Simulation summary

bare C54-TiSi2(001), reaction C6H6N* + H2 → aniline + H* at a full inhibitor layer of aniline (bound by aniline → C6H6N* + H*; 4.5 per nm²), 1.57 nm² cell / r2SCAN+rVV10 (remark: the slab has a lower form) / Bader net atomic charge of the reacting Ti at the saddle point: 1.42 e / Bader net atomic charge of the reacting N at the saddle point: -1.24 e